InGaZnO4 (amorphous), O atom (bonded to 1 In, 1 Ga and 2 Zn; 2.82 Å from the defect) at an O vacancy (charge +2; the missing O was bonded to 2 In and 2 Ga; nearest metals Ga at 2.2 Å, In at 2.3 Å, Ga at 2.3 Å, In at 2.7 Å and Zn at 3.0 Å)
functional: r²SCAN
remark: not checked against measurements; a learned potential made the glass; includes a lasting rearrangement of the glass; without the cell's charged background, about 0.2 eV higher per unit of positive charge; with the core hole its sign may differ
ΔEB(O 1s, initial state) with respect to the pristine-film O average: 0.55 eV
ΔEB(O 1s, initial state) with respect to the same site in the defect-free cell: 0.19 eV